Calculated properties

HSE06 on r2SCAN geometries predicts that a Ga atom (neighbours O at 1.81, 1.84, 1.90 and 1.91 Å; nearest metal Ga at 2.80 Å; 4.74 Å from the defect) at an O vacancy with one H 4.1 Å away (charge 0; as H on metal; the missing O was bonded to 1 In and 2 Ga; the metals nearest to the vacant site are In at 1.7 Å, Ga at 2.3 Å, Zn at 2.3 Å, Zn at 3.8 Å and Ga at 3.8 Å) in a-InGaZnO4 at a low density of 4.75 g/cm³ (remark: not checked against measurements; a learned potential made the glass; this method's Ga and In couplings were 30 to 70% too small in two measured radicals; the isotropic part lacks core polarization; this form is never the stable one in HSE06) has an isotropic ⁶⁹Ga hyperfine interaction A_iso of 80.0 MHz, a principal hyperfine parameter Aii(⁶⁹Ga), smallest by absolute value of 76.0 MHz, an intermediate-magnitude ⁶⁹Ga A-tensor principal component of 76.0 MHz and a ⁶⁹Ga hyperfine coupling Azz (largest-magnitude principal value) of 87.0 MHz.

r2SCAN+rVV10 gives In-substituted wurtzite GaN (16.7% cation-site substitution) ((0001) film, 0% biaxial strain, one Ga40In8N48 SQS, lowest-barrier unconstrained switching path found, 48 f.u.) a cell volume per cation at the saddle point of 24.27 Å^3, a saddle-point c/a ratio of 1.654 and a calculated band gap (at the transition state) of 1.74 eV.

r2SCAN with semicore states predicts that an O atom (bonded to 2 In and 2 Zn at 1.98 to 2.21 Å) in amorphous phase of In-Ga-Zn-O with 3:2:1 cation stoichiometry (defect-free quenched configuration #6) (remark: such values missed their lab check; a learned potential made the glass) has an oxygen-17 quadrupolar coupling C_Q of -1.85 MHz.

r2SCAN on HSE06 geometries predicts that the N–Ti complex (N_O–Ti_Hf) in HZO (space group Pc, monoclinic) (polar orthorhombic phase, Hf and Zr in alternate (001) planes, charge 0, spin 1/2, on the O site with 2 Hf and 1 Zr at a mean 2.11 Å, about C1 symmetry, nucleus: Zr with 6 O at 2.02 to 2.27 Å and 1 N at 2.29 Å, 2.29 Å from the atom with the most spin) (remark: hardly checked against measurements for such a metal; this charge is never the stable one; the isotropic part lacks core polarization; in a test radical the isotropic part was over 25% off the all-electron value) has an axial hyperfine parameter b of ⁹¹Zr (defined by A∥ = a + 2b) of -0.58 MHz.

hybrid DFT (HSE06) gives W on Si's site near the interface of pseudomorphic Si0.75Ge0.25 on Si(001) (2.0 Å into the Si from interface 1, at a site bonded to 4 Si) (remark: one site in one model; shallow levels aren't counted) a lowest-energy charge state with the Fermi level at the Si0.75Ge0.25 valence band edge of 0.00 e and a stable defect charge state at EF = EC of Si0.75Ge0.25 of -1 e.

CCSD(T)//ωB97X-D3(BJ) predicts that the gas-phase dissociative electron attachment e⁻ + CoCl(CO)3 → CoCl(CO)2⁻ + CO (remark: not checked against measurements; some of this molecule's thresholds have a large triples correction; a ground state's spin is unsure) has a thermochemical threshold at 0 K of -1.00 eV.

transition-state theory with Eckart tunneling on CCSD(T)//ωB97X-D3(BJ) gives the gas-phase ligand exchange SiCl(CH3)3 + GeH4 → SiH(CH3)3 + GeH3Cl (remark: not checked against measurements; its basis overbinds saddles with such heavy atoms, so the barrier is probably too low) a log10(k∞/cm³ molecule⁻¹ s⁻¹) at 100 °C of -44.0, a log10(k∞/cm³ molecule⁻¹ s⁻¹) at 200 °C of -37.4, a log10(k∞/cm³ molecule⁻¹ s⁻¹) at 300 °C of -33.1 and a log10(k∞/cm³ molecule⁻¹ s⁻¹) at 400 °C of -30.0.

HSE06 on r2SCAN+rVV10 geometries gives α-PbO2-type TiO2 with 4 P for Ti and 1 Ti vacancy in 16 formula units (lowest arrangement found, stress-free, space group P1) (remark: not checked against measurements; the α-PbO2-type cell is partly reconstructed; the α-PbO2-type cell's phonons weren't tested) a calculated band gap of 4.37 eV.